Simulation summary

| crystal | symmetry | case | theory | remark | result |
|---|---|---|---|---|---|
| bixbyite In2O3 | - | O interstitial complexed with a Hf atom occupying an In lattice site, charge 0, spin 1/2, on the In site with 6 O at a mean 2.19 Å, about C1 symmetry, nucleus: O with 1 Hf at 2.07 Å, 1 O at 2.09 Å and 2 In at 2.09 to 2.19 Å, 2.09 Å from the atom with the most spin | HSE06 | this charge is never the stable one | l = 1 component of the spin population in the atom's PAW sphere 0.339 electrons |
| BN | F-43m | Co on B's site, charge +1, spin 1/2, about Cs symmetry, nucleus: N with 3 B at 1.56 to 1.57 Å and 1 Co at 1.75 Å, 1.75 Å from the atom with the most spin, mean of 2 alike | r2SCAN on HSE06 geometries | in a test radical the isotropic part was over 25% off the all-electron value | ¹⁴N isotropic hyperfine coupling constant -1.57 MHz; ¹⁴N anisotropic hyperfine constant b (A∥ = a + 2b) -2.00 MHz |
| hydroxylated monoclinic ZrO2(-111), with 4.5 bridging OH per nm² | - | reaction O-Zr(OtBu)3* + H2O → O-Zr(OH)(OtBu)2* + tBuOH (co-reactant's ligand exchange; following O-H* + Zr(OtBu)4 → O-Zr(OtBu)3* + tBuOH; the grafted Zr is bonded to two O of the surface), 1.33 nm² cell | r2SCAN+rVV10 | - | new Zr-O bond length in the product 2.09 angstrom |
| pristine Cu2O(111) | - | C atom (bonded to O and 2 C; one of 2 alike) of intact adsorbed acetylacetone (enol), adsorbed at an areal density of 0.81/nm² | HSE06 ΔSCF on r2SCAN+rVV10 geometries | its lab check passed, but had no case like this; another termination may be more stable; the surface is metastable, as it has a lower form; includes a rearrangement of the slab; less sure, as electrons probably drifted into a level that the hole pulls down | C 1s binding energy (referenced to the vacuum level of the adsorbate-free surface, calibrated to one measured line) 292.24 eV |
| amorphous In-Zn oxide (In:Zn = 1:5) | - | In atom (bonded to 5 O; 3.95 Å from the defect) at an O vacancy (charge 0; the missing O was bonded to 1 In and 3 Zn; nearest metals Zn at 1.5 Å, Zn at 2.0 Å, Zn at 2.4 Å, In at 2.5 Å and Zn at 3.1 Å) | r2SCAN | not checked against measurements; a learned potential made the glass; with the core hole its sign may differ | initial-state In 1s binding energy relative to the average for indium in the defect-free film 0.55 eV; In 1s BE shift (initial state only, same atom, defective minus pristine) 0.04 eV |
| amorphous oxide of Ga and Zn in the atomic ratio 1:1 | - | H atom (neighbours Zn at 1.72 Å (which has 3 O), Zn at 1.83 Å (3 O), Ga at 2.08 Å (4 O); nearest O at 2.46 and 2.65 Å) at an O vacancy holding one H (charge +1; as H on metal; the missing O was bonded to 1 Ga and 3 Zn; nearest metals Zn at 1.9 Å, Zn at 1.9 Å, Ga at 2.0 Å, Zn at 2.4 Å and Zn at 3.7 Å) | LAK on r2SCAN geometries | such values missed their lab check, which had only other elements; a learned potential made the glass | ²H quadrupolar coupling constant (C_Q) 0.053 MHz; EFG asymmetry parameter η 0.43 |
| ruthenium (0001) bearing a complete H adlayer in the fcc positions | - | In atom (in a molecule with no bond to the surface; bonded to 3 C) of intact adsorbed InMe3, adsorbed at an areal density of 0.99/nm² | r2SCAN ΔSCF on r2SCAN+rVV10 geometries | not checked against measurements; a charge-transfer final state, so the main line may lie higher | work-function-corrected In 3d5/2 core-level shift relative to In bonded to 3 C in gaseous InMe3 (adsorbate-free surface Φ added) -2.01 eV; final-state (screening) part of the In 3d5/2 shift (relative to In bonded to 3 C in gaseous InMe3, after adding the adsorbate-free surface's work function) -1.99 eV |
| adsorbate-free Rh (111) facet | - | Si atom (bonded to 3 Rh of the surface) of intact adsorbed SiH2, adsorbed at an areal density of 1.01/nm² | RPBE ΔSCF on r2SCAN+rVV10 geometries | not checked against measurements; partly dissociated, with a bond stretched by over 18%; at best metastable, as a reacted form is lower | XPS chemical shift of Si 2p3/2 vs. Si bonded to 2 H in SiH2(g) (adsorbate-free surface work function added) -4.24 eV |
| Hf adatom at a close-packed Ta(110) step | - | - | transition-state theory on RPBE with PBEsol's prefactor | the same calculation in r2SCAN+rVV10 missed its lab check on barriers | rate constant k(25 °C) per path for descent of the step by hopping 5.7e-14 s⁻¹; rate constant k(100 °C) per path for descent of the step by hopping 7.5e-09 s⁻¹; rate constant k(250 °C) per path for descent of the step by hopping 0.0051 s⁻¹; rate constant k(400 °C) per path for descent of the step by hopping 8.8 s⁻¹ |
| hydroxylated (001) face of anatase-phase TiO2 bearing 4.7 terminal OH groups per square nanometer | - | surface O atom (bonded to 2 Ti; 1.5 Å below the adsorbate-free surface's top heavy atom) beside intact adsorbed TiCl4, adsorbed at an areal density of 0.78/nm² | r2SCAN+rVV10 | the real surface's full reconstruction is left out; a bond of the surface opens | smallest bonded O–Ti distance 1.77 angstrom; O-Ti bond length (max) 1.86 angstrom |
| trimethylsilylated α-cristobalite SiO2(101) (2.4 OSiMe3/nm², 2.4 OH/nm²) | - | surface C atom (bonded to 3 H, and to C of the adsorbate; 1.0 Å below the adsorbate-free surface's top heavy atom) beside reacted CH2 (turned into C2H5 (with CH3 from the slab, on Si)), adsorbed at an areal density of 0.61/nm² | HSE06 ΔSCF on r2SCAN+rVV10 geometries | its lab check passed, but had no case like this; one of several forms of this termination; other products may be lower | C 1s binding energy (referenced to the vacuum level of the adsorbate-free surface, calibrated to one measured line) 289.41 eV |
| hexagonal La2O3 | P-3m1 | C on O's site, net spin 0 μB at charge +6 and 1 μB at charge +5, in a metastable form at charge +5 | DD-r2SCAN | it has rearranged away from the named sites; one charge is never the lowest (negative U); an unsure charge correction; one vibration describes it poorly; the host also self-traps holes; such values missed their lab check | FWHM at 0 K of the luminescence from hole capture by a centre of charge +5 0.38 eV |
| gaseous SiMe3(NEtMe) | - | name: (ethylmethylamino)trimethylsilane | binary-encounter-Bethe (BEB) theory on Hartree-Fock orbitals with an ωB97M-V threshold | this method missed its lab check | σ_max (total electron-impact ionization) 22.2 Å² |
| amorphous Ga-Zn oxide (Ga:Zn = 2:1) | - | O atom (bonded to 2 Ga and 1 Zn; 3.27 Å from the defect) at an O vacancy holding one H (charge -1; as H on metal; the missing O was bonded to 2 Ga and 1 Zn; nearest metals Zn at 1.8 Å, Ga at 1.8 Å, Ga at 2.4 Å, Ga at 3.0 Å and Ga at 3.2 Å) | HSE06 on r2SCAN geometries | such values missed their lab check; a learned potential made the glass; it may ionize in a larger cell; metals trap two of the electrons | ¹⁷O quadrupole coupling constant (C_Q) 4.32 MHz |
| amorphous oxide with a metal composition of In:Ga:Zn = 3:1:1 | - | O atom (neighbours Zn at 1.94 Å (which has 4 O), Zn at 1.95 Å (5 O), In at 2.08 Å (6 O), In at 2.45 Å (6 O)), defect-free, melt-quenched sample 6, broadened by 1 eV, energy scale aligned to the experimental peak of ZnO | r2SCAN with a full core hole | such values missed their lab check; a learned potential made the glass | X-ray absorption onset E_onset at the O K edge (0.25 Mb criterion) 531.46 eV; centre of gravity of the oxygen K-edge X-ray absorption spectrum over 528–548 eV 538.44 eV; oxygen K-edge absorption peak energy (1st of 5 peaks) 533.4 eV; photon energy of O K-edge absorption peak 2 of 5 535.7 eV; oxygen K-edge NEXAFS peak position (3rd peak out of 5) 537.7 eV; O K-edge XANES peak energy (peak 4 of 5) 539.7 eV |
| amorphous In-Ga oxide (In:Ga = 1:2) | - | Ga atom (bonded to 4 O; 3.72 Å from the defect) at an O vacancy holding one H (charge -1; as H on metal; the missing O was bonded to 2 In and 2 Ga; nearest metals In at 1.8 Å, Ga at 2.0 Å, In at 2.1 Å, Ga at 2.5 Å and Ga at 3.7 Å) | r2SCAN | not checked against measurements; a learned potential made the glass; metals trap two of the electrons, and in HSE06 such forms are almost never as stable as charge +1; without the cell's charged background, about 0.2 eV higher per unit of positive charge; with the core hole its sign may differ | initial-state Ga 1s binding energy relative to the average for gallium in the defect-free film 0.27 eV; Ga 1s BE shift (initial state only, same atom, defective minus pristine) -0.14 eV |